{"formula": "Zn at the fcc Rh Σ9 (221)[11̄0] symmetric tilt GB", "case": "substituting on the most compressed Rh site, one solute atom per 0.87 nm²", "xc": "r²SCAN", "remark": "this method missed its lab check", "solute segregation energy, referenced to a substitutional site in bulk Rh (negative values favour segregation) [eV]": -0.06}